Calculated properties

r²SCAN+rVV10 gives Ge(111), with one Cl on each top Ge atom, after adsorbing 2.4 O per nm² (1.25 nm² cell) (remark: a rebuilt layer, which a real surface needn't reach; this method missed its lab check on level shifts) a vacuum level shift relative to the unmodified surface, referenced to the electrostatic potential deep in the slab of -0.06 eV.
PBE0-D3(BJ)/SMD//B3LYP-D4 with no outer waters gives the ligand exchange [Zr(OH)4(H2O)2] + C6H9N3O2 → [Zr(C6H8N3O2)(OH)3] + 3 H2O in water (ligand, in any protonation state: L-histidinate) (remark: not checked against measurements, and ωB97M-V/SMD's mean absolute error on binding constants is 9.3 log units) a logarithm of the equilibrium constant (log_10 K) at 25 °C of 11.0.
HSE06 predicts that V_O with 2 added F near the a-HfO2/a-Al2O3 interface (in the amorphous Al2O3, 0.1 Å away from interface 1) (remark: one site in one model; includes a wider rearrangement of the stack; its depth differs with its charge; not checked against measurements) has a binding energy of 2 F relative to free atoms (positive = bound), in charge state 0 before and after of 13.01 eV and an E_b relative to 2 free F atoms (positive if bound), E_F at the CBM of a-HfO2 of 12.32 eV.
r²SCAN+rVV10 predicts that Co_5 on the α-cristobalite SiO2(101) surface, surface Cl concentration 4.9 nm⁻² (best structure from the search, no reaction with the substrate) (remark: this method missed its lab check; rests on an intact structure that is metastable against reacting with the surface; the heaped form may be barely stable, or a saddle) has an energy released per atom on forming the adsorbed cluster from free gas-phase atoms (positive if exothermic) of 2.31 eV and a dissociation energy into adsorbed 3-atom and 2-atom clusters of 3.31 eV.
harmonic transition-state theory on RPBE//rev-vdW-DF2 predicts that *Hf(NH3)Br → *Hf(NH3) + *Br on the Hf/N-terminated HfN(100) facet has a log10(k_1/s⁻¹), forward step, T = 200 °C of 6.7, a log10(k_1/s⁻¹), forward step, T = 300 °C of 7.6 and a log10(k_1/s⁻¹), forward step, T = 400 °C of 8.3.
ωB97X-D3(BJ) gives the gas-phase ligand exchange Cu(P(CH3)3)(acac) + BH3 → CuH(P(CH3)3) + BH2OC(CH3)(CHC(CH3)(O)) (acac: acetylacetonate) a S(TS) − S(separated reactants) at 298 K and 1 bar on the singlet spin surface of -159.6 J/(mol K) and a ΔE_ZPE (singlet TS minus separated reactants) of 7.2 kJ mol⁻¹.
HSE06 gives a Rh_Ga center in indium gallium zinc oxide InGaZnO4 in P2/m (Ga and Zn ordered in rows, charge -1, spin 1/2, about Cs symmetry, nucleus: O with 2 Zn at 1.92 Å, 1 Ga at 1.96 Å and 1 Rh at 2.25 Å, 2.25 Å from the atom with the most spin) an isotropic hyperfine interaction with the oxygen-17 nucleus of -71.9 MHz, an A_dip(¹⁷O) (A∥ = A_iso + 2A_dip) of -14.4 MHz, a ¹⁷O quadrupole coupling constant of -0.65 MHz, a η of 0.29, a N↑ − N↓ in the atom's Voronoi cell of 0.088 electrons and a N_s↑ − N_s↓ in the atom's PAW sphere of 0.009 electrons.
PBEsol ΔSCF on r²SCAN+rVV10 geometries predicts that a C atom (in C5H7O2; bonded to 3 H and C; C-C 1.50 Å) of reacted acetylacetone (enol) (split into C5H7O2 (on Hf) and H (on O)) on (-111)-oriented monoclinic HfO2 with a hydroxylated surface holding 2.3 terminal OH, 2.3 bridged OH and 2.3 H2O per square nanometre (0.76 nm⁻² coverage) (remark: not checked against measurements; other products may be lower) has an E_B(C 1s) − E_B(C 1s of C bonded to 3 H and C in gaseous Hacac, 1.49 Å from its heavy neighbor) of -0.89 eV.
rev-vdW-DF2 gives a single C adatom on bare RuO2(110) (remark: the adatom is metastable, as it's lower once it enters or rearranges the surface) a distance to the closest O atom at the energetically most favorable site of 1.29 Å, an adsorption height at the most stable site, measured from the clean surface's topmost atom of 0.02 Å, a Bader charge q in the most favorable site of 0.96 e and a magnitude of the adatom's Hirshfeld magnetic moment (spin only) at the lowest-energy site of 0.00 Bohr magnetons.
r²SCAN gives cubic BN (F-43m) with S/(S+N) = 1.56% (1.3×10²¹ cm⁻³) (periodic dopants in the neutral charge state, lattice vectors of the r2SCAN-relaxed undoped host, spin-orbit effects omitted) (remark: not checked against measurements) a number of free electrons per dopant atom of 1.
r²SCAN predicts that a Sc_Ge center in rutile GeO2 in P42/mnm (charge -1, atom: Ge with 6 O at 1.84 to 1.93 Å, 2.9 Å from the defect) has a Ge Bader charge q (ground state) of 2.59 e and a Δq_Bader(Ge) relative to the pristine bulk of 0.01 e.
RPBE on r²SCAN geometries gives Sb on Si's site in RuSi in Pm-3m (rich limits set by the pure elements or spontaneous vacancies, ignoring other compounds) (remark: not checked against measurements) a Sb impurity formation energy in the Ru-rich limit, referenced to bulk Sb of 2.35 eV and a Sb impurity formation energy in the Si-rich limit, referenced to bulk Sb of 2.82 eV.
LAK on r²SCAN geometries gives an O atom (bonded to 2 In and 1 Ga; to 2 In, 1 Ga and 1 Zn without the defect; 2.80 Å from the defect) at interstitial H (charge -1; as a hydroxyl; nearest metals Zn at 2.5 Å, Ga at 2.7 Å, Zn at 2.7 Å, In at 2.9 Å and In at 2.9 Å) in amorphous 2:1:3 indium-gallium-zinc oxide (remark: such values missed their lab check; a learned potential made the glass; it may ionize in a larger cell; metals trap two of the electrons, and in HSE06 such forms are almost never as stable as charge +1; includes a lasting rearrangement of the glass) an oxygen-17 quadrupolar coupling C_Q of 4.66 MHz.
DLPNO-CCSD(T)/CBS//B3LYP-D4 plus ωB97M-V/SMD solvation predicts that the Si(SiH3)2(OH)-H + H2O2 + HF reaction in water oxidizing the Si-H bond (silicon cluster model) (stepwise oxidation, alternative to the lowest path found, 3 added explicit waters, 1 M preassembled etchant) (remark: this method missed its lab check) has a free energy of activation ΔG_act (25 °C, max. rise from reactants or any prior minimum) of 112.4 kJ mol⁻¹.
r²SCAN on HSE06 geometries predicts that B_Si-B_Si in HfSiO4 in I41/amd (defect charge -1, electron spin 1/2, point symmetry ~C1) (remark: this charge is never the stable one) has a total boron spin population of -0.02 electrons, a total hafnium spin population of -0.02 electrons, a total oxygen spin population of 1.04 electrons and a total silicon spin population of 0.00 electrons.
LAK on r²SCAN geometries gives an O atom (bonded to 4 Zn; 3.98 Å from the defect) at an O vacancy holding two H (charge +2; as one H on metal and a hydroxyl; the missing O was bonded to 1 Ga and 3 Zn; nearest metals Ga at 1.8 Å, Zn at 1.9 Å, Zn at 2.5 Å, Ga at 3.2 Å and Zn at 3.2 Å) in amorphous gallium-zinc oxide (1:5 Ga:Zn) (remark: such values missed their lab check; a learned potential made the glass; the sign means little, as η is near 1) an oxygen-17 quadrupolar coupling C_Q of 0.63 MHz.
HSE06 predicts that vanadium on In's site in free-standing monolayer InSe (remark: such values missed their lab check) has a (0/−1) CTL above the VBM of 1.87 eV, a (0/−1) CTL below the CBM of 0.40 eV and a (0/-1) transition level referenced to vacuum of -4.57 eV.
r²SCAN with half a core hole gives an O atom (neighbours Zn at 1.94 Å (which has 4 O), In at 2.17 Å (5 O), In at 2.23 Å (6 O), In at 2.29 Å (6 O)) in amorphous 2:2:1 indium-gallium-zinc oxide (pristine, quenched model 1, 1 eV broadening, energies calibrated against the measured ZnO peak) (remark: not checked against measurements; a learned potential made the glass) an O K-edge absorption cross section at the 1st of 4 peaks of 0.87 Mb, an O K-edge XANES peak height (absolute cross section, 2nd of 4 peaks) of 0.90 Mb, a peak absorption cross section σ_peak at the oxygen K edge (3rd peak out of 4) of 0.87 Mb and a σ_peak (O K-edge, peak 4 of 4) of 1.11 Mb.
GGA-PBEsol predicts that wz-Al0.75Sc0.25N with Si and compensating vacancies on 6.25% and 2.08% of the cation lattice sites, respectively ((0001) film with ε_xx = ε_yy = 0% in the film plane, one Al32Sc12Si3N48 SQS supercell, all dipoles reversed together via the layered hexagonal structure) (remark: the same calculation in r2SCAN+rVV10 missed its lab check; real films switch at far lower fields) has an ideal coercive field from the steepest point of the switching energy profile, forward of 23.5 MV/cm and an intrinsic coercive field for backward switching, from the steepest slope of the energy path of 24.3 MV/cm.
transition-state theory with Eckart tunneling on ωB97M-V//ωB97X-D3(BJ) predicts that the gas-phase reaction CpRu(CO)2(C2H5) + HBr → Ru(C2H5)Br(CO)2 + C5H6 (remark: this method missed its lab check on rates) has a log10 of the fraction of collisions leading to reaction at 100 °C (high-pressure limit) of -21.6, a log10 of the fraction of collisions leading to reaction at 200 °C (high-pressure limit) of -18.0, a log10 of the fraction of collisions leading to reaction at 300 °C (high-pressure limit) of -15.6 and a log10 of the fraction of collisions leading to reaction at 400 °C (high-pressure limit) of -13.9.
r²SCAN+rVV10 gives a loss peak (mostly the scissor of NH2 bonded to Hf) in the infrared difference spectrum (after less before, reacting groups only, field normal to the surface, 20 cm-1 line width) of the step N-HfCl(NH2)2* + NH3 → N-Hf(NH2)3* + HCl (earlier: HfCl4 binds at N-H and loses Cl as HCl, then NH3 replaces the grafted group's Cl with NH2, releasing HCl (twice)) on β-Si3N4(0001) (NH2: 6.0 nm⁻², NH: 6.0 nm⁻²) (cell covering 1.5 square nanometres) (remark: such values missed their lab check in r2SCAN+rVV10; the product may have lower forms) an ω_harm of 1549 cm-1.
r²SCAN+rVV10 predicts that polar orthorhombic (Pca21) ZrO2 with La on 12.5% of the cation sites and W on 6.25% of the cation sites (stress-free, one quasi-random Zr26La4W2O64 cell) (remark: not checked against measurements) has a VRH bulk modulus of 176 GPa and a VRH shear modulus of 82 GPa.
r²SCAN predicts that Cl_i migration in cubic Y2O3 (path: the lowest for long-range travel, charge +1) (remark: a rival form or path lies close; not checked against measurements) has a migration barrier at a hydrostatic volumetric strain of -1.5% of 1.520 eV, a migration barrier at a hydrostatic volumetric strain of +1.5% of 1.569 eV, a lowest migration barrier over all orientations under -2% biaxial strain in the (001) plane of 1.545 eV, a lowest migration barrier over all orientations under +2% biaxial strain in the (001) plane of 1.594 eV, a diffusion barrier for the most favourable orientation under uniaxial [110] loading, strain -1% of 1.518 eV and a diffusion barrier for the most favourable orientation under uniaxial [110] loading, strain +1% of 1.546 eV.
PBEsol on HSE06 geometries predicts that O on N's site next to S on N's site in wurtzite AlN in P63mc (charge +1, spin 1/2, about C1 symmetry, nucleus: Al with 4 N at 1.87 to 1.89 Å, 5.01 Å from the atom with the most spin) (remark: this charge is never the stable one; the isotropic part lacks core polarization) has an isotropic hyperfine parameter a for ²⁷Al of 36.9 MHz and a b(²⁷Al) = (A_∥ − A_iso)/2 of 1.67 MHz.
r²SCAN gives a freestanding 2.29 nm thick membrane with (100) surface orientation, made of zirconium nitride ZrN in Fm-3m (10-layer slab at 300 K, current in the [011] direction) (remark: not checked against measurements) a ballistic conductance divided by width (G_b/W) of 30.8 G₀/nm, an area-specific ballistic conductance G_bal/A of 1.04 ×10¹⁵ S/m², a ballistic conductance per unit area normalised by its bulk value of 0.923 and a fraction of bulk conductivity at the same constant scattering time of 0.833.
optB88-vdW//rev-vdW-DF2 predicts that the reaction Co(CO)3(NO)* → Co(CO)3* + NO* on Al/Co-terminated CoAl(110) precovered with 4.4 CO per nm² (0.91 nm² cell) (remark: the same calculation in rev-vdW-DF2 missed its lab check on clean surfaces' barriers; the saddle has no imaginary mode on a rigid slab; the clean surface's value is doubtful) has a transition-state energy relative to that on the clean surface, both referenced to the gas phase of 0.41 eV.
r²SCAN gives an O atom (bonded to 3 Ga; 2.68 Å from the defect) at an O vacancy holding two H (charge 0; as two H on metals; the missing O was bonded to 2 Ga and 1 Zn; nearest metals Ga at 1.7 Å, Ga at 2.9 Å, Ga at 3.1 Å, Zn at 3.6 Å and Ga at 3.7 Å) in amorphous Ga-Zn oxide (Ga:Zn = 1:1) (remark: such values missed their lab check; a learned potential made the glass; includes a lasting rearrangement of the glass) an oxygen-17 quadrupolar coupling C_Q of 4.54 MHz and a quadrupole asymmetry parameter η of 0.09.
optB88-vdW//rev-vdW-DF2 predicts that CHCHCCHC adsorbed on the Al/Cu-terminated (001) surface of η2-CuAl, indexed with b < c < a (remark: the same calculation in rev-vdW-DF2 missed its lab check) has a formation energy referenced to gas-phase CH4 and H2 of 6.78 eV.
PBEsol on r²SCAN+rVV10 geometries gives a vacuum-separated HfO2 (100) slab containing 6 cation planes and constructed from the non-centrosymmetric orthorhombic structure (space group Pca2_1) (polar axis along c, 1×2 supercell, clean surfaces, 2 In substituting for Hf in the outermost cation layer, 1 O vacancy, both per 51 Å² supercell) (remark: not checked against measurements; the doped film is only metastable) a solution energy per indium atom from bixbyite In2O3, releasing monoclinic HfO2 of 0.135 eV per In and a dopant-induced shift in the vacuum-level step ΔE_vac (dopant side minus far side) of -0.13 eV.
LAK ΔSCF on r²SCAN geometries predicts that the nearest metal to an H on metal at an O vacancy holding one H (charge -1; with two electrons trapped on metals) in amorphous gallium-zinc oxide (1:2 Ga:Zn) (remark: not checked against measurements; a learned potential made the glass; some sites may ionize in a larger cell; some sites include a lasting rearrangement of the glass; most sites are probably less stable than at charge +1) has a site-to-site variation (1σ) in the Ga 2p core-level shift across the 10 sites where the atom in question is Ga of 0.38 eV and a site-to-site variation (1σ) in the Zn 2p core-level shift across the 13 sites where the atom in question is Zn of 0.19 eV.
GGA-PBEsol predicts that O diffusing along the (11-24)[1-100] STGB of hcp Ru (remark: the same calculation in r2SCAN missed its lab check) has an O interstitial migration barrier along [1-100] of 1.37 eV and an O interstitial migration barrier along [22-4-3] of 1.37 eV.
r²SCAN gives B_Ga-Li_Ga in wurtzite GaN (charge -1, C1 symmetry, local vibrational mode: the 9th highest of 9, in a phonon gap) a squared amplitude of the normalised mass-weighted eigenvector on one N atom at a distance of 1.60 Å from the defect B of 0.42, a mode kinetic energy fraction on the defect Li of 0.12, a mode kinetic energy fraction on the defect B of 0.10 and a squared amplitude of the normalised mass-weighted eigenvector on one N atom at a distance of 1.66 Å from the defect B of 0.07.